1. SrMnAsF (P4/nmm, No. 129): r2SCAN+U magnetization M 0.0 μB per atom
2. TiV2S7 (Pmmn): r2SCAN+rVV10 (remark: the magnetic order is undecided) magnetization M 0.2 μB per atom